{"formula": "hydroxylated α-cristobalite SiO2(101) (single silanols, 4.9 OH/nm²)", "case": "band of the twist of CH2 bonded to two C (mixed with the wag of CH2 bonded to two C; the higher in wavenumber of 2 such; one mode per cell) at the reacting site after the step Ru(chd)(CO)3 → Ru(chd)(CO)2* + CO (chd = 1,3-cyclohexadiene), in-plane cell area of 1.6 nm²", "xc": "PBEsol", "remark": "not checked against measurements; the product may have lower forms", "out-of-plane IR intensity per cell [km/mol]": 0.7}